Computed values

Compound	Symmetry	Case	Theory	Remark	Maximum zone-center phonon frequency (no LO-TO splitting) [cm^-1]
tetragonal intermetallic Ru2Ga3	I4/mmm, #139	+1.5% uniaxial strain along [100]	MACE-MPA-0 (machine-learned potential)	without LO-TO splitting	212